DFT (PBEsol) predicts that substitutional Si on the Sc site at the Al₃Sc(111)/Ru(0001) coincidence interface (one solute atom per 0.87 nm², matched at 3:13 surface cells, rotated by 16.1°, Ru strained by 2.7% and 2.7%) (remark: the same calculation in r2SCAN missed its lab check; an idealized interface, with no sites tried inside the Ru; the conductor would break within itself first) has a Rice-Wang change in cleavage work per impurity atom (negative when embrittling), impurity left on the Ru side of the cleaved interface of -0.04 eV.
r2SCAN meta-GGA predicts that S-for-Al substitution at the Σ5 (210)[001] symmetric tilt grain boundary in RuAl of CsCl type (one solute atom per 1.19 nm²) (remark: not checked against measurements; the host has moments that may be an artifact) has a Rice-Wang change in work of separation per solute atom, solute left in its as-cleaved position (negative if embrittling) of -0.80 eV, an areal change in separation energy caused by the solute, with no solute rearrangement to other sites on the fracture surface of -0.11 J/m2 and an energy to transfer the solute from a substitutional site in bulk RuAl to the free-surface site where cleavage leaves it of -1.83 eV.
DFT (PBEsol) predicts that B at the (202̄1)[12̄10] symmetric tilt grain boundary of hcp Ru (one solute atom per 0.72 nm²) (remark: only its sign in r2SCAN was checked against measurements) has a Rice-Wang change in work of separation per solute atom, solute left in its as-cleaved position (negative if embrittling) of 0.29 eV.
r2SCAN meta-GGA gives Cu segregated at the Σ3 (112)[11̄0] symmetric tilt grain boundary in fcc Rh (one solute atom per 0.71 nm²) (remark: only its sign was checked against measurements) a Rice-Wang change in work of separation per solute atom, solute left in its as-cleaved position (negative if embrittling) of -0.21 eV and an areal change in separation energy caused by the solute, with no solute rearrangement to other sites on the fracture surface of -0.05 J/m2.
RPBE gives interstitial N at the Σ11 (113)[1-10] symmetric tilt grain boundary in L12 Al3Sc (one solute atom per 1.11 nm²) (remark: not checked against measurements) a change in Griffith work of interfacial separation per solute atom (Rice-Wang, negative if embrittling), solute at the energetically preferred site on either fracture surface of -0.33 eV.
RPBE predicts that S substituting for Al at the coincidence interface of Al-terminated θ-CuAl2(001) with Ti(0001) (one solute atom per 1.08 nm², matched at 3:15 surface cells, rotated by 15°, Ti strained by 0.1% and -3.6%) (remark: the same calculation in r2SCAN missed its lab check; an idealized interface, with no sites tried inside the Ti; the partner has distorted; a lower, rearranged form isn't counted; the interface was relaxed in a higher electronic state; the conductor would break within itself first) has a Rice-Wang change in cleavage work per impurity atom (negative when embrittling), impurity left on the Ti side of the cleaved interface of -1.69 eV.
DFT (PBEsol) gives Mn at the coincidence-lattice interface between Cu(111) and Si-terminated 3C-SiC(111) (one solute atom per 0.72 nm², matched at 13:9 surface cells, rotated by 13.9°, SiC strained by -1.4% and -1.4%) (remark: the same calculation in r2SCAN missed its lab check; an idealized interface, with no sites tried inside the SiC; the conductor would break within itself first; includes a transfer of charge that parted faces wouldn't have) a solute-induced change in the work of separation per solute atom in the Rice-Wang model, solute on the SiC side after fracture (negative = embrittling) of 0.04 eV.
RPBE gives Ga-segregated Cu(111)/Ru(0001) coincidence interface (one solute atom per 0.72 nm², matched at 13:12 surface cells, rotated by 16.1°, Ru strained by -2.7% and -2.7%) (remark: the same calculation in r2SCAN missed its lab check; an idealized interface, with no sites tried inside the Ru; the conductor would break within itself first) a Rice-Wang change in cleavage work per impurity atom (negative when embrittling), impurity left on the Cu side of the cleaved interface of -0.06 eV.
r2SCAN meta-GGA predicts that Ru at the coincidence interface of Cu(111) with β-Si3N4(0001) (one solute atom per 0.50 nm², matched at 9:1 surface cells, rotated by 0°, Si3N4 strained by -0.3% and -0.3%) (remark: this method missed its lab check; an idealized interface, with no sites tried inside the Si3N4; the conductor would break within itself first; the fracture surfaces are metastable; includes a transfer of charge that parted faces wouldn't have) has a solute-induced change in the work of separation per solute atom in the Rice-Wang model, solute on the Si₃N₄ side after fracture (negative = embrittling) of 0.72 eV and a change in work of separation per unit area, solute on the Si₃N₄ fracture surface of 0.23 J/m2.
r2SCAN meta-GGA predicts that N at the Σ13 symmetric tilt grain boundary of fcc Cu with boundary plane (510) and tilt axis [001] (one solute atom per 0.98 nm²) (remark: only its sign was checked against measurements) has a change in Griffith work of interfacial separation per solute atom (Rice-Wang, negative if embrittling), solute at the energetically preferred site on either fracture surface of -0.54 eV and a change in ideal work of separation per area, solute in its most stable free-surface site on either side of -0.09 J/m2.
r2SCAN meta-GGA gives substitutional P on the Al site at the NiAl(110)/Ru(0001) coincidence interface (one solute atom per 0.93 nm², matched at 8:15 surface cells, rotated by 30°, Ru strained by -0.2% and -2.2%) (remark: this method missed its lab check; an idealized interface, with no sites tried inside the Ru; the conductor would break within itself first) a solute-induced change in the work of separation per solute atom in the Rice-Wang model, solute on the NiAl side after fracture (negative = embrittling) of -0.44 eV and a change in work of separation per unit area, solute on the NiAl fracture surface of -0.08 J/m2.
RPBE predicts that MnP-type NiSi with Mn substituted on Ni sites at the (011) twin boundary (one solute atom per 0.66 nm²) (remark: not checked against measurements) has a change in Griffith work of interfacial separation per solute atom (Rice-Wang, negative if embrittling), solute at the energetically preferred site on either fracture surface of 0.33 eV.
r²SCAN+rVV10 predicts that Si substituting for Al at the coincidence interface of Al-terminated θ-CuAl2(001) with two sheets of graphene (one solute atom per 1.08 nm², matched at 3:20 surface cells, rotated by 15°, graphene strained by 3.5% and -0.4%) (remark: the same calculation in r2SCAN missed its lab check; an idealized interface, with no sites tried inside the graphene) has a solute-induced change in the work of separation per solute atom in the Rice-Wang model, solute on the CuAl₂ side after fracture (negative = embrittling) of 0.03 eV and a change in work of separation per unit area, solute on the CuAl₂ fracture surface of 0.00 J/m2.
r2SCAN meta-GGA gives interstitial H at the Σ11 (113)[11̄0] symmetric tilt grain boundary in fluorite CoSi₂ (one solute atom per 0.94 nm²) (remark: not checked against measurements; the host has moments that may be an artifact; the fracture surfaces are metastable) a change in Griffith work of interfacial separation per solute atom (Rice-Wang, negative if embrittling), solute at the energetically preferred site on either fracture surface of -0.90 eV, a change in ideal work of separation per area, solute in its most stable free-surface site on either side of -0.15 J/m2 and an E(solute at its most stable site on either fracture surface) − E(solute on an interstitial site in bulk CoSi₂) of -1.41 eV.
r2SCAN meta-GGA gives C11b MoSi₂ with P substituted on Mo sites at the (103)[010] symmetric tilt grain boundary (one solute atom per 0.99 nm²) (remark: not checked against measurements) a change in Griffith work of interfacial separation per solute atom (Rice-Wang, negative if embrittling), solute at the energetically preferred site on either fracture surface of -3.44 eV, a change in ideal work of separation per area, solute in its most stable free-surface site on either side of -0.56 J/m2 and a ΔE_seg,surf vs substitutional site in bulk MoSi₂, most stable site on either fracture surface, negative if bound of -4.94 eV.
DFT (PBEsol) predicts that H at the Σ5 symmetric tilt grain boundary with [001] tilt axis and (210) GB plane in bcc Mo (one solute atom per 0.89 nm²) (remark: only its sign in r2SCAN was checked against measurements) has a Rice-Wang change in work of separation per solute atom, solute left in its as-cleaved position (negative if embrittling) of -0.47 eV.
RPBE gives Al solute at the Cu(111)∥bcc-Ta(110) CSL interface (one solute atom per 0.78 nm², matched at 14:10 surface cells, rotated by 10.2°, Ta strained by 3.1% and -2.7%) (remark: the same calculation in r2SCAN missed its lab check; an idealized interface, with no sites tried inside the Ta; the conductor would break within itself first) a Rice-Wang change in cleavage work per impurity atom (negative when embrittling), impurity left on the Cu side of the cleaved interface of 0.09 eV.
r2SCAN meta-GGA predicts that substitutional B on the Si site at the Si-terminated CoSi₂(111)/N-terminated WC-type TaN(0001) coincidence interface (one solute atom per 0.86 nm², matched at 7:12 surface cells, rotated by 10.9°, TaN strained by -2.2% and -2.2%) (remark: this method missed its lab check; an idealized interface, with no sites tried inside the TaN; a lower structure may exist; the clean interface may be only metastable; the conductor would break within itself first; the fracture surfaces are metastable) has a solute-induced change in the work of separation per solute atom in the Rice-Wang model, solute on the CoSi₂ side after fracture (negative = embrittling) of 0.42 eV and a change in work of separation per unit area, solute on the CoSi₂ fracture surface of 0.08 J/m2.
RPBE gives H at the Rh(111)/TiN(111) coincidence interface with Ti-terminated TiN (one solute atom per 1.00 nm², matched at 16:13 surface cells, rotated by 13.9°, TiN strained by -0.4% and -0.4%) (remark: the same calculation in r2SCAN missed its lab check; an idealized interface, with no sites tried inside the TiN; the conductor would break within itself first) a solute-induced change in the work of separation per solute atom in the Rice-Wang model, solute on the TiN side after fracture (negative = embrittling) of -1.24 eV.
DFT (PBEsol) predicts that substitutional Cu on Al sites at the Al₃Sc(111)/TiN(111) interface (N-terminated TiN) (one solute atom per 0.87 nm², matched at 1:4 surface cells, rotated by 0°, TiN strained by -3.4% and -3.4%) (remark: the same calculation in r2SCAN missed its lab check; an idealized interface, with no sites tried inside the TiN; the conductor would break within itself first) has a solute-induced change in the work of separation per solute atom in the Rice-Wang model, solute on the Al₃Sc side after fracture (negative = embrittling) of 0.39 eV.
DFT (PBEsol) gives H-segregated Mo(110)/3C-SiC(111) coincidence interface, Si-terminated (one solute atom per 0.84 nm², matched at 6:5 surface cells, rotated by 19.5°, SiC strained by 2.3% and 0.2%) (remark: the same calculation in r2SCAN missed its lab check; an idealized interface, with no sites tried inside the SiC; includes a transfer of charge that parted faces wouldn't have) a solute-induced change in the work of separation per solute atom in the Rice-Wang model, solute on the SiC side after fracture (negative = embrittling) of -1.24 eV.
r2SCAN meta-GGA gives interstitial H at the Si-terminated NiSi₂(111)–Ta-terminated WC-type TaN(0001) coincidence boundary (one solute atom per 0.88 nm², matched at 7:12 surface cells, rotated by 10.9°, TaN strained by -1% and -1%) (remark: this method missed its lab check; an idealized interface, with no sites tried inside the TaN; the host has moments that may be an artifact; the conductor would break within itself first) a solute-induced change in the work of separation per solute atom in the Rice-Wang model, solute on the TaN side after fracture (negative = embrittling) of -1.22 eV and a change in work of separation per unit area, solute on the TaN fracture surface of -0.22 J/m2.
DFT (PBEsol) gives N at the coincidence interface of Ir(111) with Ti(0001) (one solute atom per 1.02 nm², matched at 16:13 surface cells, rotated by 13.9°, Ti strained by 2.7% and 2.7%) (remark: the same calculation in r2SCAN missed its lab check; an idealized interface, with no sites tried inside the Ti; the interface's composition is only metastable; a lower structure may exist; the conductor would break within itself first) a Rice-Wang change in cleavage work per impurity atom (negative when embrittling), impurity left on the Ti side of the cleaved interface of -1.13 eV.
RPBE predicts that S substituting for Al at the coincidence interface of Al3Sc(111) with Si-terminated 3C-SiC(111) (one solute atom per 1.16 nm², matched at 4:13 surface cells, rotated by 13.9°, SiC strained by 4.1% and 4.1%) (remark: the same calculation in r2SCAN missed its lab check; an idealized interface, with no sites tried inside the SiC; the conductor would break within itself first; includes a transfer of charge that parted faces wouldn't have) has a solute-induced change in the work of separation per solute atom in the Rice-Wang model, solute on the SiC side after fracture (negative = embrittling) of -0.09 eV.